Computed values

Calculations on hexagonal Hg₇EuP₁₆ in No. 187 with r2SCAN+rVV10 (remark: the magnetic order is undecided) yield a magnetic moment of 0.31 μB per atom. With HSE06, we obtain for CaAlSnN3 in Cc a magnetic moment of 0.00 μB per atom. Calculations on MgRu2Al2 in I4/mmm with PBEsol yield a magnetic moment of 0.00 μB per atom. Calculations on rhombohedral HfBa₄O₆ in No. 167 with PBEsol yield a magnetic moment of 0.00 μB per atom. Calculations on tetragonal Al₉Ir₉Ba₂ in No. 129 with r2SCAN yield a magnetic moment of 0.00 μB per atom. Calculations on B2 CuY with r2SCAN yield a magnetic moment of 0.00 μB per atom. Calculations on AuScSe2 in R-3m with r2SCAN+rVV10 yield a magnetic moment of 0.00 μB per atom. With r2SCAN, we obtain for Pd12Cu3Sn4 in I-43d a magnetic moment of 0.00 μB per atom.